HSE06+D3 predicts that monoclinic C$_{10}$H$_{10}$Br$_4$N$_2$Pt (C2/m) (+3% shear strain between [001] and [010]) has a calculated band gap of 1.77 eV.
GGA-PBEsol gives tetragonal Ce-Pt-Zn-Al compound Ce$_2$Pt$_4$ZnAl$_3$ (P$\bar{4}$m2) (on the lattice of Ce2Pt4ZnSn3) a calculated band gap of 0.00 eV.